Simulation summary

We ran r2SCAN meta-GGA on a neutral N_i center in hafnium zirconium nitride HfZr2N3 (P-6m2) (48-atom cell, chemical potentials of the pure elements) and found that its ΔEf is 2.8 eV.
We ran r2SCAN meta-GGA on a Sb_Ir center in IrSn intermetallic (P-3m1) (substitution level 1/18) (remark: doubtful) and found that its substitution energy E_sub is 1.6 eV.
When Ti3Ni4Ge2Sn2 (Immm) is calculated with SevenNet-l3i5 (machine-learned potential), the E_form is -0.4 eV per atom.
When Au substituting for Pd in BaPd2P (I41/amd) (1 in 16) is calculated with r2SCAN+SOC (remark: doubtful: it includes the strain energy of another functional's geometry), the substitution energy E_sub is 0.0 eV.